Computed values

According to PBEsol (partly with r²SCAN force constants) + T-matrix and Boltzmann transport, Ba incorporated on the Zn sublattice (Ba_Zn) in OZn (neutral defect, directionally averaged) (remark: the same calculation in r2SCAN missed its lab check; may not be converged in the phonon mesh) has a threshold defect concentration (lowering the lattice thermal conductivity at 300 K by 10%) of 4.8e+18 cm⁻³ and a threshold defect concentration (lowering the lattice thermal conductivity at 300 K by 50%) of 1.3e+20 cm⁻³.

According to r²SCAN, a Cl–H defect pair (Cl_O–H_i) in cuprite (Cu2O) (charge -2, C1 symmetry, local vibrational mode: the highest of 3, mainly a stretch of Cu-H) (remark: the structure may be metastable in r2SCAN) has an isotope shift of the harmonic wavenumber (D in place of the defect's H) of -466.3 cm-1 and a harmonic H/D wavenumber ratio (D in place of the defect's H) of 1.406.